Compound; Symmetry; Theory; Electron effective mass [electron masses]
BaSn2O3; Cmcm; AM05; 0.21
Li2AgAsSe2S2; Fmm2; MVS; 0.57
ordered Rb2MgI0.5Cl0.5Br3; C2/m; LDA; 0.33
ordered In0.2Ga0.8As; Cm; r²SCAN+D3(BJ); 0.04